compound, symmetry, case, theory, remark, result
Sc₅PdGe₄, P4/mmm, -, PET-OMat-S (machine-learned potential), without LO-TO splitting, ω_max(Γ) 226 1/cm
NiAs-type NbS, P63/mmc, "+3% uniaxial strain along [1-100], other dimensions held", PET-MAD-S 1.6 (machine-learned potential), -, strain energy Es 9.834 meV atom⁻¹; tension-positive uniaxial stress 6.564 GPa